When monoclinic (P21/c) ZrO2 with Al on 12.5% of the cation sites and Mo on 6.25% of the cation sites (stress-free, one quasi-random Zr26Al4Mo2O64 cell) is calculated with LDA (remark: not checked against measurements), the minimum pseudocubic lattice parameter is 5.037 Å, the middle pseudocubic lattice parameter is 5.085 Å and the maximum pseudocubic lattice parameter is 5.257 Å.
We ran r2SCAN+rVV10 on antipolar orthorhombic (Pbca) HfO2 with Ba on 3.12% of the cation sites and compensating vacancies on 1.56% of the O sites (clamped to the polar phase's (001) plane at -3% biaxial strain, in its own lowest orientation, one quasi-random Hf31BaO63 cell) (remark: not checked against measurements) and found that its minimum pseudocubic lattice parameter is 4.869 Å, its middle pseudocubic lattice parameter is 5.095 Å and its maximum pseudocubic lattice parameter is 5.289 Å.
When orthorhombic HfO2 (space group Pbca, antipolar) (film constrained in plane to the (111) net of the polar phase, biaxially strained by +3%, in its own energetically favored orientation) is calculated with r2SCAN+rVV10 (remark: not checked against measurements), the minimum pseudocubic lattice parameter is 5.070 Å, the middle pseudocubic lattice parameter is 5.104 Å and the maximum pseudocubic lattice parameter is 5.286 Å.
When P21/c ZrO2 with 3.12% of the cations replaced by Ga and 3.12% by Ta (stress-free, Zr30GaTaO64 SQS supercell, one configuration) is calculated with PBEsol (remark: not checked against measurements), the minimum pseudocubic lattice parameter is 5.116 Å, the middle pseudocubic lattice parameter is 5.189 Å and the maximum pseudocubic lattice parameter is 5.296 Å.
When ZrO2:Ce (6.25 cat%) in the monoclinic P21/c phase (stress-free, Zr30Ce2O64 SQS supercell, one configuration) is calculated with HSE06 (remark: not checked against measurements), the minimum pseudocubic lattice parameter is 5.178 Å, the middle pseudocubic lattice parameter is 5.211 Å and the maximum pseudocubic lattice parameter is 5.353 Å.
We ran PBEsol on monoclinic (P21/c) ZrO2 with Sr on 6.25% of the cation sites and compensating vacancies on 3.12% of the O sites, with the dopants filling adjacent cation planes in turn, normal to the polar phase's b axis (stress-free, Zr30Sr2O62 cell) (remark: not checked against measurements) and found that its minimum pseudocubic lattice parameter is 5.135 Å, its middle pseudocubic lattice parameter is 5.240 Å and its maximum pseudocubic lattice parameter is 5.312 Å.
When charge-compensated In-doped tetragonal HfO2 (P42/nmc) with In on 6.25% of cation sites and vacancies on 1.56% of O sites (film constrained in plane to the (111) net of the polar phase, biaxially strained by +2%, own lowest-energy orientation, alloy modeled by one Hf30In2O63 SQS) is calculated with LDA (remark: not checked against measurements; the tetragonal cell is distorted, and is tetragonal only on average), the minimum pseudocubic lattice parameter is 5.039 Å, the middle pseudocubic lattice parameter is 5.059 Å and the maximum pseudocubic lattice parameter is 5.159 Å.
When aluminum and tantalum co-doped tetragonal-phase Hf0.5Zr0.5O2 (P42/nmc), at 6.25% and 6.25% of cation sites, respectively (stress-free, Hf14Zr14Al2Ta2O64 SQS supercell, one configuration) is calculated with r2SCAN (remark: not checked against measurements; the tetragonal cell is distorted, and is tetragonal only on average), the minimum pseudocubic lattice parameter is 5.057 Å, the middle pseudocubic lattice parameter is 5.089 Å and the maximum pseudocubic lattice parameter is 5.261 Å.
When Si-doped t-Hf0.5Zr0.5O2 (P42/nmc) with 6.25% cation substitution and 3.12% of O sites vacant, the vacancies left uncompensated (stress-free, Hf15Zr15Si2O62 SQS supercell, one configuration) is calculated with r2SCAN (remark: not checked against measurements; the tetragonal cell is distorted, and is tetragonal only on average), the minimum pseudocubic lattice parameter is 5.065 Å, the middle pseudocubic lattice parameter is 5.071 Å and the maximum pseudocubic lattice parameter is 5.208 Å.
We ran r2SCAN+rVV10 on Cd-doped monoclinic Hf0.5Zr0.5O2 (P21/c) with Cd on 6.25% of cation sites and charge-compensating vacancies on 3.12% of O sites (stress-free, Hf15Zr15Cd2O62 SQS supercell, one configuration) (remark: not checked against measurements) and found that its minimum pseudocubic lattice parameter is 5.120 Å, its middle pseudocubic lattice parameter is 5.213 Å and its maximum pseudocubic lattice parameter is 5.294 Å.
When HfO2, tetragonal, S.G. P42/nmc, 9.38% of cation sites occupied by Ce (stress-free, Hf29Ce3O64 SQS supercell, one configuration) is calculated with HSE06 (remark: not checked against measurements), the minimum pseudocubic lattice parameter is 5.090 Å, the middle pseudocubic lattice parameter is 5.095 Å and the maximum pseudocubic lattice parameter is 5.209 Å.
We ran PBEsol on La-doped monoclinic ZrO2 (P21/c) with La on 12.5% of cation sites and charge-compensating vacancies on 3.12% of O sites (stress-free, Zr28La4O62 SQS supercell, one configuration) (remark: not checked against measurements) and found that its minimum pseudocubic lattice parameter is 5.207 Å, its middle pseudocubic lattice parameter is 5.257 Å and its maximum pseudocubic lattice parameter is 5.349 Å.
When Ba-doped monoclinic Hf0.75Zr0.25O2 (P21/c) with Ba on 3.12% of cation sites and charge-compensating vacancies on 1.56% of O sites (stress-free, Hf23Zr8BaO63 SQS supercell, one configuration) is calculated with HSE06 (remark: not checked against measurements), the minimum pseudocubic lattice parameter is 5.137 Å, the middle pseudocubic lattice parameter is 5.209 Å and the maximum pseudocubic lattice parameter is 5.315 Å.
We ran LDA on antipolar Pbca ZrO2 co-doped with 6.25% Gd on the cation sublattice and 3.12% F on the anion sublattice (stress-free, Zr30Gd2O62F2 SQS supercell, one configuration) (remark: not checked against measurements) and found that its minimum pseudocubic lattice parameter is 5.008 Å, its middle pseudocubic lattice parameter is 5.060 Å and its maximum pseudocubic lattice parameter is 5.229 Å.
When tetragonal (P42/nmc) Hf0.5Zr0.5O2 with Sn on 6.25% of the cation sites and uncompensated vacancies on 1.56% of the O sites (stress-free, one quasi-random Hf15Zr15Sn2O63 cell) is calculated with PBEsol (remark: not checked against measurements), the minimum pseudocubic lattice parameter is 5.066 Å, the middle pseudocubic lattice parameter is 5.066 Å and the maximum pseudocubic lattice parameter is 5.196 Å.
When ZrO2 + 6.25 at.% Si (cation basis), orthorhombic Pbca, antipolar (film constrained in plane to the (001) net of the polar phase, biaxially strained by +2%, own lowest-energy orientation, alloy modeled by one Zr30Si2O64 SQS) is calculated with LDA (remark: not checked against measurements), the minimum pseudocubic lattice parameter is 4.886 Å, the middle pseudocubic lattice parameter is 5.104 Å and the maximum pseudocubic lattice parameter is 5.342 Å.
We ran r2SCAN on m-HfO2 (space group P21/c) with uncompensated oxygen vacancies at 3.12% of oxygen sites (epitaxially constrained to the polar phase's -2% biaxially strained (001) plane, in its own most stable orientation, Hf32O62 cell) (remark: not checked against measurements) and found that its minimum pseudocubic lattice parameter is 4.927 Å, its middle pseudocubic lattice parameter is 5.140 Å and its maximum pseudocubic lattice parameter is 5.351 Å.
When charge-compensated Gd-doped tetragonal HfO2 (P42/nmc) with Gd on 6.25% of cation sites and vacancies on 1.56% of O sites (film constrained in plane to the (001) net of the polar phase, biaxially strained by 0%, own lowest-energy orientation, alloy modeled by one Hf30Gd2O63 SQS) is calculated with r2SCAN (remark: not checked against measurements; the tetragonal cell is distorted, and is tetragonal only on average), the minimum pseudocubic lattice parameter is 5.049 Å, the middle pseudocubic lattice parameter is 5.106 Å and the maximum pseudocubic lattice parameter is 5.267 Å.
We ran LDA on charge-compensated La-doped tetragonal Hf0.5Zr0.5O2 (P42/nmc) with La on 6.25% of cation sites and vacancies on 1.56% of O sites (film constrained in plane to the (111) net of the polar phase, biaxially strained by -2%, own lowest-energy orientation, alloy modeled by one Hf15Zr15La2O63 SQS) (remark: not checked against measurements; the tetragonal cell is distorted, and is tetragonal only on average) and found that its minimum pseudocubic lattice parameter is 5.055 Å, its middle pseudocubic lattice parameter is 5.059 Å and its maximum pseudocubic lattice parameter is 5.165 Å.
When orthorhombic ZrO2 (space group Pbca, antipolar) (film constrained in plane to the (001) net of the polar phase, biaxially strained by -2%, in its own energetically favored orientation) is calculated with r2SCAN+rVV10 (remark: not checked against measurements), the minimum pseudocubic lattice parameter is 4.960 Å, the middle pseudocubic lattice parameter is 5.165 Å and the maximum pseudocubic lattice parameter is 5.265 Å.
We ran r2SCAN+rVV10 on Hf0.5Zr0.5O2, tetragonal, S.G. P42/nmc, 6.25% of cation sites occupied by Ti (film constrained in plane to the (111) net of the polar phase, biaxially strained by -1%, own lowest-energy orientation, alloy modeled by one Hf15Zr15Ti2O64 SQS) (remark: not checked against measurements; the tetragonal cell is distorted, and is tetragonal only on average) and found that its minimum pseudocubic lattice parameter is 5.067 Å, its middle pseudocubic lattice parameter is 5.090 Å and its maximum pseudocubic lattice parameter is 5.210 Å.
We ran r2SCAN+rVV10 on Hf0.5Zr0.5O2 + 6.25 at.% Si (cation basis), orthorhombic Pbca, antipolar (film constrained in plane to the (001) net of the polar phase, biaxially strained by +2%, own lowest-energy orientation, alloy modeled by one Hf15Zr15Si2O64 SQS) (remark: not checked against measurements) and found that its minimum pseudocubic lattice parameter is 4.916 Å, its middle pseudocubic lattice parameter is 5.123 Å and its maximum pseudocubic lattice parameter is 5.400 Å.
When polar orthorhombic ZrO2 with Ge substituting for 6.25% of the cations (film constrained in plane to the (001) net of the polar phase, biaxially strained by -3%, own lowest-energy orientation, alloy modeled by one Zr30Ge2O64 SQS) is calculated with r2SCAN+rVV10 (remark: not checked against measurements), the minimum pseudocubic lattice parameter is 4.891 Å, the middle pseudocubic lattice parameter is 5.137 Å and the maximum pseudocubic lattice parameter is 5.341 Å.
When antipolar orthorhombic (Pbca) ZrO2 with Mn on 3.12% of the cation sites and compensating vacancies on 1.56% of the O sites (stress-free, one quasi-random Zr31MnO63 cell) is calculated with LDA (remark: not checked against measurements), the minimum pseudocubic lattice parameter is 4.984 Å, the middle pseudocubic lattice parameter is 5.042 Å and the maximum pseudocubic lattice parameter is 5.205 Å.
When lanthanum and niobium co-doped tetragonal-phase HfO2 (P42/nmc), at 12.5% and 12.5% of cation sites, respectively (stress-free, Hf24La4Nb4O64 SQS supercell, one configuration) is calculated with HSE06 (remark: not checked against measurements; the tetragonal cell is distorted, and is tetragonal only on average), the minimum pseudocubic lattice parameter is 5.137 Å, the middle pseudocubic lattice parameter is 5.156 Å and the maximum pseudocubic lattice parameter is 5.291 Å.
When P21/c HfO2 with 12.5% of the cations replaced by La and 6.25% by W (stress-free, Hf26La4W2O64 SQS supercell, one configuration) is calculated with LDA (remark: not checked against measurements; the monoclinic phase is strongly distorted), the minimum pseudocubic lattice parameter is 5.115 Å, the middle pseudocubic lattice parameter is 5.148 Å and the maximum pseudocubic lattice parameter is 5.373 Å.
We ran PBEsol on t-ZrO2 (space group P42/nmc) co-doped with 12.5% Y and 6.25% Si on cation sites plus 3.12% compensating V_O per O site (stress-free, Zr26Y4Si2O62 SQS supercell, one configuration) (remark: not checked against measurements) and found that its minimum pseudocubic lattice parameter is 5.097 Å, its middle pseudocubic lattice parameter is 5.131 Å and its maximum pseudocubic lattice parameter is 5.132 Å.
When antipolar orthorhombic (Pbca) HfO2 doped with 6.25 cat.% Sc, charge-compensated by oxygen vacancies on 1.56% of the O sites (stress-free, Hf30Sc2O63 SQS supercell, one configuration) is calculated with r2SCAN+rVV10 (remark: not checked against measurements), the minimum pseudocubic lattice parameter is 4.993 Å, the middle pseudocubic lattice parameter is 5.060 Å and the maximum pseudocubic lattice parameter is 5.213 Å.
We ran r2SCAN on centrosymmetric orthorhombic (Pbcn) HfO2 with Mg dopants on 3.12% of the metal sites and dopant-compensating vacancies on 1.56% of the O sites (film constrained in plane to the (001) net of the polar phase, biaxially strained by -3%, own lowest-energy orientation, alloy modeled by one Hf31MgO63 SQS) (remark: not checked against measurements) and found that its minimum pseudocubic lattice parameter is 4.877 Å, its middle pseudocubic lattice parameter is 5.082 Å and its maximum pseudocubic lattice parameter is 5.810 Å.
We ran r2SCAN+rVV10 on Al-doped monoclinic ZrO2 (P21/c) with Al on 6.25% of cation sites and charge-compensating vacancies on 1.56% of O sites (film constrained in plane to the (001) net of the polar phase, biaxially strained by -3%, own lowest-energy orientation, alloy modeled by one Zr30Al2O63 SQS) (remark: not checked against measurements) and found that its minimum pseudocubic lattice parameter is 4.892 Å, its middle pseudocubic lattice parameter is 5.099 Å and its maximum pseudocubic lattice parameter is 5.416 Å.
When polar orthorhombic ZrO2 with Ti substituting for 6.25% of the cations (film constrained in plane to the (111) net of the polar phase, biaxially strained by +2%, own lowest-energy orientation, alloy modeled by one Zr30Ti2O64 SQS) is calculated with LDA (remark: not checked against measurements), the minimum pseudocubic lattice parameter is 5.032 Å, the middle pseudocubic lattice parameter is 5.040 Å and the maximum pseudocubic lattice parameter is 5.255 Å.
When charge-compensated Cd-doped tetragonal HfO2 (P42/nmc) with Cd on 9.38% of cation sites and vacancies on 4.69% of O sites (stress-free, Hf29Cd3O61 SQS supercell, one configuration) is calculated with HSE06 (remark: not checked against measurements; the tetragonal cell is distorted, and is tetragonal only on average), the minimum pseudocubic lattice parameter is 5.104 Å, the middle pseudocubic lattice parameter is 5.107 Å and the maximum pseudocubic lattice parameter is 5.143 Å.